Computed values

r²SCAN predicts that Al2Ga2N3As (Cm) has a mass density of 4.782 g/cm³, a mean distance to the closest neighbouring atom of 1.993 Å, a unit cell dimension a of 12.48 Å, a unit-cell parameter b of 3.335 Å, a cell length c of 5.823 Å and a conventional unit-cell parameter β of 117.2 deg.